DFT results

The Pt_Al defect (next to 2 Co and 6 Ru) in Ru₂CoAl₃ (No. 69) (sublattice concentration 1/12) was studied in r²SCAN, where its lattice constant a equals 5.879 Å, its unit-cell parameter b equals 5.882 Å, its lattice parameter c equals 17.76 Å, its average nearest-neighbor distance at the 8-coordinate dopant site equals 2.595 Å and its volumetric strain based on volume per atom equals 1.060 %.
The Lu_Sr defect in tetragonal perovskite strontium hafnate (sublattice concentration 1/6) was studied in PET-OMat-S (machine-learned potential) (remark: doubtful: the cell's symmetry or starting geometry may have kept it from a lower structure), where its energy of substitution equals 1.04 eV.